First-principles data

Formula, Symmetry, System, Method, Remark, Result
"La- and F-doped o-HfO₂ (Pca2₁), La on 12.5% of cation sites and F on 6.25% of anion sites", -, "zero external stress, single Hf₂₈La₄O₆₀F₄ SQS cell, concerted ferroelectric switching via tetragonal geometry", HSE06 on r²SCAN+rVV10 geometries, the tetragonal structure is distorted, theoretical band gap (at the transition state) 5.91 eV
Si₂H₆ on Ir(111) with 13.6 preadsorbed F atoms per nm², -, supercell area of 1.03 nm², r²SCAN+rVV10//rev-vdW-DF2, the same calculation in rev-vdW-DF2 missed its lab check on clean surfaces; an adsorbed state may be short-lived; it may split as it lands, adsorption energy (negative if bound) -3.04 eV
CF₃COOH adsorbate on the (0001) surface of α-quartz SiO₂ with a geminal silanol coverage of 9.7 per nm², -, "intact molecule, surface coverage 0.70 nm^-2", r²SCAN+rVV10, this method missed its lab check, adsorption energy (negative if bound) -0.64 eV
single gas-phase pair of neutral Mg and Bi atoms, -, "vs. E_cm, classical scattering on the repulsive part of V(r), lowest state found", scalar-relativistic r²SCAN, not checked against measurements, momentum-transfer cross section (at 100 eV) 4.17 Å²; momentum-transfer cross section (at 300 eV) 2.53 Å²; momentum-transfer cross section (at 1000 eV) 1.30 Å²; momentum-transfer cross section (at 3000 eV) 0.645 Å²
alpha-As₂Te₃, -, "Sn_{As} center, 4i site, CN = 6 (Te), mean d = 2.87 Å", r²SCAN+rVV10, -, Bader charge of the Sn atom (defect charge +1) 0.86 e; Bader charge of the Sn atom (defect charge 0) 0.80 e; Bader charge of the Sn atom (defect charge -1) 0.74 e
"NiSi (MnP-type), (110) twin boundary, Zn on Si site", -, solute coverage of one atom per 0.68 nm², RPBE, not checked against measurements, segregation energy from a substitutional site in bulk NiSi (negative if bound) (most stable site) -0.32 eV
Cu, Fm3̄m, "Ti-B pair (Ti on Cu's site and interstitial B), cell with 108 lattice sites, defect–defect distance 4.09 Å, 1 bridging host atom, B 6-fold coordinated to Cu", PBEsol on rescaled r²SCAN geometries, not checked against measurements; the lone B has another site of nearly the same energy, binding energy (positive if they attract) -0.023 eV
H-passivated Si(110), -, "reaction SnCl4(g) + H* → SnCl3* + HCl(g) (exchange with a surface group; the two bonds swap partners) at a surface Si atom, 1.25 nm² supercell", transition-state theory on HSE06-D3(BJ)//r²SCAN+rVV10, not checked against measurements, "log10 of the rate constant of crossing the barrier in s⁻¹ (from the adsorbed state, 800 °C) 4.7; log10 of the rate constant of crossing the barrier in s⁻¹ (from the adsorbed state, 1000 °C) 6.0"